Calculated properties

Within r2SCAN ΔSCF on r2SCAN+rVV10 geometries, a C atom (bonded to 3 F and C; one of 2 alike) of intact adsorbed hexafluoroacetylacetone (enol) on clean α-Al$_{2}$O$_{3}$(0001) (adsorption density 0.73 nm⁻²) (remark: its lab check passed, but had no case like this; at best metastable, as a reacted form is lower; a bond of the surface opens; less sure, as electrons probably drifted into a level that the hole pulls down) is found to have a binding energy E$_{b}$ of the carbon 1s level with respect to the vacuum level of the surface without adsorbates (calibrated to one measured line) of 298.00 eV.
A C atom (bonded to 3 H and In; one of 2 alike) of intact adsorbed InMe3 on monoclinic HfO$_{2}$($\bar{1}$11) hydroxylated to 2.3 bridged and 2.3 terminal OH groups/nm² (adsorption density 0.76 nm⁻²) was studied in PBEsol ΔSCF on r2SCAN+rVV10 geometries (remark: its lab check passed, but had no case like this), where its binding energy E$_{b}$ of the carbon 1s level with respect to the vacuum level of the surface without adsorbates (calibrated to one measured line) equals 288.80 eV.
Within r2SCAN ΔSCF on r2SCAN+rVV10 geometries, a C atom (bonded to 3 H and Al; one of 2 alike) of gaseous hydridodimethylaluminium (AlHMe2) (in the isolated-molecule limit) (remark: its lab check passed, but lacked some of these elements) is found to have an E$_{B}$(C 1s) (E$_{vac}$ = 0, calibrated to one experimental line) of 289.66 eV, a C 1s BE shift from C with 4 bonded H neighbors in CH$_{4}$ vapor of -1.18 eV, an initial-state contribution to the C 1s core-level shift relative to C bonded to 4 H in gas-phase CH$_{4}$ of -0.34 eV and a screening term in ΔE$_{B}$(C 1s) relative to C bound to 4 H in CH$_{4}$(g) of -0.84 eV.
A C atom (in C4H10AlO; bonded to 3 H and Al) of the adsorbed product of the step N-H* + AlMe2(OiPr) → N-AlMe(OiPr)* + CH4 on AlN(10-10), with one NH2 on each top Al and one H on each top N (coverage 1.08 per nm²) was studied in HSE06 ΔSCF on r2SCAN+rVV10 geometries (remark: its lab check passed, but had no case like this; the product may have lower forms), where its binding energy E$_{b}$ of the carbon 1s level with respect to the vacuum level of the surface without adsorbates (calibrated to one measured line) equals 287.90 eV.
A C atom (in C6H15InN; bonded to 3 H and In) of reacted (3-dimethylaminopropyl)dimethylindium (split into C6H15InN (on Cu) and CH3 (on Cu)) on bare Cu(111) slab (adsorption density 1.14 nm⁻²) was studied in r2SCAN ΔSCF on r2SCAN+rVV10 geometries (remark: its lab check passed, but had no case like this; other products may be lower), where its C 1s binding energy (referenced to the Fermi level, calibrated to one measured line) equals 283.37 eV.
A C atom (in C3H9Si; bonded to 3 H and Si; one of 3 alike) of the adsorbed product of the step O-H* + SiMe3(NMe2) → O-SiMe3* + HNMe2 on Si(100)-(2×1) with one OH and one H coadsorbed on each dimer in a non-alternating arrangement along the row (adsorption density 0.85 nm⁻²) was studied in PBEsol ΔSCF on r2SCAN+rVV10 geometries (remark: its lab check passed, but had no case like this; the product may have lower forms), where its binding energy E$_{b}$ of the carbon 1s level with respect to the vacuum level of the surface without adsorbates (calibrated to one measured line) equals 288.61 eV.
Within RPBE ΔSCF on r2SCAN+rVV10 geometries, a C atom (in C2H5Al; bonded to 3 H and C) of reacted AlEt3 (split into C2H5Al (on Co and Si) and 2 × C2H5 (on Si)) on pristine CoSi$_{2}$(111) terminated by a complete Si–Co–Si triple layer (adsorption density 0.91 nm⁻²) (remark: its lab check passed, but had no case like this; other products may be lower) is found to have a C 1s binding energy (referenced to the Fermi level, calibrated to one measured line) of 284.40 eV.
A C atom (bonded to O and Ru, and to 2 Mo of the surface) of intact adsorbed tricarbonyl(1,3-cyclohexadiene)ruthenium on Mo(110)-(2×1) with 0.5 ML of O in threefold hollow sites (adsorption density 0.89 nm⁻²) was studied in PBEsol ΔSCF on r2SCAN+rVV10 geometries (remark: its lab check passed, but had no case like this; at best metastable, as a reacted form is lower), where its C 1s binding energy (referenced to the Fermi level, calibrated to one measured line) equals 285.54 eV.
A C atom (bonded to 3 H and Al; one of 3 alike) of intact adsorbed AlMe3 on SiO$_{2}$(101) (α-cristobalite, OSiMe3: 2.4 nm⁻², OH: 2.4 nm⁻²) (adsorption density 0.61 nm⁻²) was studied in r2SCAN ΔSCF on r2SCAN+rVV10 geometries (remark: its lab check passed, but had no case like this; one of several forms of this termination), where its binding energy E$_{b}$ of the carbon 1s level with respect to the vacuum level of the surface without adsorbates (calibrated to one measured line) equals 287.68 eV.
A C atom (bonded to H and 2 C, and to Si of the surface; C-C 1.47 to 1.57 Å, C-surface Si 1.95 Å) of intact adsorbed aniline on bare β-Si3N4(0001) (coverage 0.67 per nm²) was studied in r2SCAN ΔSCF on r2SCAN+rVV10 geometries (remark: its lab check passed, but had no case like this; the surface is metastable, as it has a lower form), where its binding energy E$_{b}$ of the carbon 1s level with respect to the vacuum level of the surface without adsorbates (calibrated to one measured line) equals 290.30 eV.
A C atom (bonded to O and 2 C) of gaseous 4-methylamino-3-penten-2-one (Hacnac) (in the isolated-molecule limit) was studied in PBEsol ΔSCF on r2SCAN+rVV10 geometries, where its E$_{B}$(C 1s) (E$_{vac}$ = 0, calibrated to one experimental line) equals 291.84 eV and its C 1s BE shift from C with 4 bonded H neighbors in CH$_{4}$ vapor equals 1.00 eV.
Within r2SCAN ΔSCF on r2SCAN+rVV10 geometries, a C atom (in C8H20N2Si; bonded to N and 3 C; C-N 1.48 Å, C-C 1.53 Å) of reacted SiH2(NHtBu)2 (split into C8H21N2Si (on Ru) and H (on Ru)) on bare Ru(0001) (coverage 0.63 per nm²) (remark: its lab check passed, but had no case like this; other products may be lower; a charge-transfer final state, so the main line may lie higher) is found to have a C 1s binding energy (referenced to the Fermi level, calibrated to one measured line) of 286.01 eV.